## Sr3Fe2O4F2 in I4/mmm
PBEsol results
compression modulus: 93 GPa

## Rb2PdO2 in Immm
r²SCAN results
compression modulus: 60 GPa

## InGa5B2Sb8 in R3m
PET-OMat-S (machine-learned potential) results
compression modulus: 50 GPa

## SrZnGe2O6 in #148
r²SCAN results
compression modulus: 117 GPa